Computed values

Ni5PrP2 (space group Immm, No. 71), (103) slab, no spin by DFT-r2SCAN => surface energy 1.42 J/m²
BiY2Se4 (space group Imma, No. 74), (011) slab by DFT-r2SCAN => surface energy 0.24 J/m²
GeTe3 (space group P4/mmm, No. 123), (201) slab by r2SCAN+rVV10 (remark: perhaps lowered by a distortion) => surface energy 0.26 J/m²
Ag2Hg2GaAsSe6 (space group Cm), (010) surface by r2SCAN+rVV10 => surface energy 0.26 J/m²
SiNOF5 (space group P1, No. 1), (120) slab by r2SCAN+rVV10 => surface energy 0.18 J/m²
Ac2Ge2O7 (space group P2_1/c, No. 14), (10-1) slab by DFT-r2SCAN => surface energy 0.67 J/m²
Al3Ru (space group I4/mmm, No. 139), (116) slab by DFT-r2SCAN => surface energy 1.30 J/m²
Sn2InBr5 (space group I4/mcm, No. 140), (211) slab by r2SCAN+rVV10 => surface energy 0.25 J/m²
CsRb2Hf3Ge3TaO16 (space group Cm, No. 8), (010) slab by DFT-r2SCAN => surface energy 0.82 J/m²
In2Ga2AsP3 (space group C2), (30-1) surface by DFT-r2SCAN => surface energy 0.74 J/m²
AlGeO2N (space group Cc), (111) surface by DFT-r2SCAN (remark: may be polar) => surface energy 1.76 J/m²
Ga2AgLiSe4 (space group I-4, No. 82), (102) slab by DFT-r2SCAN => surface energy 0.44 J/m²
Ta3N (space group R-3c), (10-10) surface by DFT-r2SCAN => surface energy 2.82 J/m²
Sr2Bi2ZnTi3O12 (space group Cmm2), (110) surface by DFT-r2SCAN (remark: perhaps lowered by a distortion) => surface energy 0.99 J/m²
Be4TeS3 (space group I-42m), (102) surface by r2SCAN+rVV10 => surface energy 0.67 J/m²
AuCaSi3 (space group I4mm, No. 107), (101) slab by DFT-r2SCAN => surface energy 0.89 J/m²
In2Cs2Sb2I (space group Immm, No. 71), (015) slab by r2SCAN+rVV10 => surface energy 0.29 J/m²
Ga3OCl4 (space group P-1, No. 2), (210) slab by r2SCAN+rVV10 => surface energy 0.17 J/m²
BiMg2KSe (space group P2/m, No. 10), (001) slab by r2SCAN+rVV10 => surface energy 0.42 J/m²
Al2CuSi2As5 (space group P1, No. 1), (1-10) slab by DFT-r2SCAN (remark: may be polar) => surface energy 0.83 J/m²
Ca2Si5N8 (space group Cc, No. 9), (110) slab by DFT-r2SCAN (remark: may be polar) => surface energy 2.24 J/m²
ScGa7N8 (space group Cm), (001) surface by DFT-r2SCAN => surface energy 1.71 J/m²
Cs4RbSiBiAs2 (space group P21/m), (001) surface by DFT-r2SCAN => surface energy 0.17 J/m²
orthorhombic magnesium germanium nitride (space group Pna2_1, No. 33), (210) slab by DFT-r2SCAN => surface energy 2.01 J/m²